Simulation summary

According to r2SCAN, Sb_Ta in hexagonal Ta5N6 [P63/mcm, no. 193] (the lowest of the inequivalent sites) (remark: not checked against measurements; the ideal crystal is unstable in this method) has a defect formation energy of dissolved Sb, chemical potentials fixed by bulk Sb and bulk Ta of 6.02 eV. According to r2SCAN, Cr_Zr in cubic ZrC (zirconium carbide) [Fm-3m, no. 225] (remark: not checked against measurements) has a defect formation energy of dissolved Cr, chemical potentials fixed by bulk Cr and bulk Zr of 3.57 eV.